DFT results

We ran r2SCAN meta-GGA on AgB8Hf2In5O24 in R-3 and found that its magnetization M is 0.00 μB per atom.
We ran r2SCAN meta-GGA on O5Te2 in P21 and found that its magnetization M is 0.00 μB per atom.
When AlMg3Te4 in P2/m is calculated with r2SCAN meta-GGA, the magnetization M is 0.00 μB per atom.
When Ba8O24Ta7 in P-3m1 is calculated with r2SCAN meta-GGA, the magnetization M is 0.00 μB per atom.
We ran HSE06 hybrid DFT on ordered In0.5Ga0.5Te in P63mc and found that its magnetization M is 0.00 μB per atom.
When Ge3O12Te2 in P21/c is calculated with HSEsol, the magnetization M is 0.00 μB per atom.
We ran r2SCAN+rVV10 on MnPV in P4/nmm and found that its magnetization M is 0.00 μB per atom.
When Nb2Re3Ta in P-3m1 is calculated with r2SCAN meta-GGA, the magnetization M is 0.00 μB per atom.
We ran optB88-vdW on Co2Se3 in Pbcn and found that its magnetization M is 0.00 μB per atom.
We ran r2SCAN meta-GGA on O9P3Ru in P-1 and found that its magnetization M is 0.00 μB per atom.
We ran r2SCAN meta-GGA on Zr3Ga2N2 in P-3m1 and found that its magnetization M is 0.00 μB per atom.
When BaGeSiO5 in P21/c is calculated with HSE06 hybrid DFT, the magnetization M is 0.00 μB per atom.
We ran r2SCAN+rVV10 on Y2Bi4O8Te in I4/mmm and found that its magnetization M is 0.00 μB per atom.
When melilite-type Ba2Ge2MgO7 is calculated with HSE06 hybrid DFT, the magnetization M is 0.00 μB per atom.
When Hf9N24Ta7 in C2 is calculated with r2SCAN meta-GGA, the magnetization M is 0.00 μB per atom.
When cubic CdF2 is calculated with r2SCAN+rVV10, the magnetization M is 0.00 μB per atom.